Simulation summary

| formula | space group | case | theory | remark | surface energy σ [J/m²] |
|---|---|---|---|---|---|
| trigonal Zr₂Ni₃CuGa₂ intermetallic | P3m1 | (112̄0) facet, slab thickness = 8.2 Å | r2SCAN | - | 2.04 |
| orthorhombic LaAgZn₂ intermetallic | Pnma | (001) facet, slab thickness = 5.1 Å | r2SCAN | - | 0.98 |
| IrRh2In3 | Cmmm | (010) surface, 6.6 Å film | r2SCAN | - | 1.38 |
| trigonal sodium silver thallium selenide NaAg₂TlSe₂(112̄0) surface | P3̄m1 | slab thickness = 11.1 Å | SCAN | doubtful: it includes the strain energy of another functional's geometry | 0.37 |
| trigonal Nb₃TiC₂Ge₂(112̄0) surface | P3m1 | slab thickness = 4.7 Å | PBEsol | - | 2.50 |
| trigonal Pb₂SnSSe₂(112̄0) surface | P3̄m1 | slab thickness = 4.2 Å | PBEsol | - | 0.25 |
| tetragonal TaW₄Mo₄ intermetallic | I4/mmm | (100) facet, slab thickness = 14.2 Å | PET-OMat-S (machine-learned potential) | - | 3.51 |
| tetragonal zirconium molybdenum oxide ZrMoO₄(110) surface | I4₁/amd | slab thickness = 3.5 Å | PBEsol | doubtful | 1.02 |
| tetragonal magnesium lanthanum silicide MgLaSi₂(110) surface | I4₁/amd | slab thickness = 4.5 Å | vdW-DF | doubtful: it includes the strain energy of another functional's geometry | 1.02 |
| YbPt2B | P6222 | (11-20) surface, 6.2 Å film | HSE06 | doubtful: it includes the strain energy of another functional's geometry | 1.54 |
| tetragonal RuNi₄Al₅ intermetallic | P4/m | (110) facet, slab thickness = 13.6 Å | PBEsol | - | 2.28 |
| kotulskite (PdTe) | P63/mmc | (10-10) surface, 10.8 Å film | SOGGA | - | 0.63 |
| tetragonal MgSc₃In₂ intermetallic | P4/mmm | (110) facet, slab thickness = 5.0 Å | HSE06 | doubtful: it includes the strain energy of another functional's geometry | 1.09 |
| tetragonal calcium lead telluride Ca₄PbTe₅(001) surface | I4/mmm | slab thickness = 15.8 Å | r2SCAN | - | 0.36 |
| cubic TaRuFeAl intermetallic | F4̄3m | (110) facet, slab thickness = 8.5 Å | PBEsol | doubtful | 2.95 |
| monoclinic rhodium tantalum oxide RhTaO₄(001) surface | P2/c | slab thickness = 10.2 Å | MACE-MPA-0 (machine-learned potential) | - | 1.18 |
| trigonal CoCuSn₂ intermetallic | P3̄m1 | (101̄0) facet, slab thickness = 13.8 Å | r2SCAN | - | 1.16 |
| NiAu4 | I4/m | (101) surface, 10.0 Å film | LDA | doubtful: it includes the strain energy of another functional's geometry | 1.72 |
| tetragonal strontium nickel germanide SrNi₂Ge₂(101) surface | I4/mmm | slab thickness = 7.6 Å | r2SCAN | - | 1.02 |
| monoclinic niobium vanadium carbide Nb₂V₂C₃(001) surface | C2/m | slab thickness = 14.9 Å | r2SCAN | - | 2.38 |
| monoclinic magnesium hafnium nitride MgHf₅N₆(010) surface | C2/m | slab thickness = 4.7 Å | BEEF-vdW | doubtful: it includes the strain energy of another functional's geometry | 3.29 |
| tetragonal ordered Hf₀.₈Ti₀.₂N(110) surface | I4/m | slab thickness = 10.0 Å | r2SCAN | - | 2.44 |
| tetragonal ZrIrPtZn intermetallic | I4̄m2 | (100) facet, slab thickness = 6.1 Å | BLYP | doubtful: it includes the strain energy of another functional's geometry | 1.69 |
| hexagonal magnesium copper aluminum germanide Mg₃CuAl₃Ge₂(101̄0) surface | P6̄2m | slab thickness = 11.6 Å | LDA | doubtful: it includes the strain energy of another functional's geometry | 0.94 |
| tetragonal Ba₅Sr₄ intermetallic | I4/mmm | (100) facet, slab thickness = 21.5 Å | GAM | doubtful: it includes the strain energy of another functional's geometry | 0.42 |
| orthorhombic Ti₂NbAl₃ intermetallic | Cmmm | (100) facet, slab thickness = 9.9 Å | HSE06 | doubtful: it includes the strain energy of another functional's geometry | 1.87 |
| orthorhombic molybdenum phosphide MoP₂(100) surface | Cmc2₁ | slab thickness = 9.4 Å | r2SCAN+rVV10 | - | 2.70 |
| orthorhombic ordered Cs₀.₅Li₀.₅I(100) surface | Immm | slab thickness = 11.7 Å | PET-OMat-S (machine-learned potential) | - | 0.12 |
| monoclinic Ca₆O₅F(010) surface | C2/m | slab thickness = 10.1 Å | r2SCAN+D3(BJ) | - | 1.50 |
| tetragonal ordered GaP₀.₈As₀.₂(100) surface | I4̄m2 | slab thickness = 7.8 Å | r2SCAN | - | 0.86 |
| tetragonal magnesium gallium nitride Mg₄Ga₂N(110) surface | I4₁/amd | slab thickness = 4.5 Å | HSE12 | doubtful: it includes the strain energy of another functional's geometry | 1.14 |
| hexagonal plutonium chloride PuCl₃(0001) surface | P6₃/m | slab thickness = 10.4 Å | CHGNet 0.3.0 (machine-learned potential) | - | 0.15 |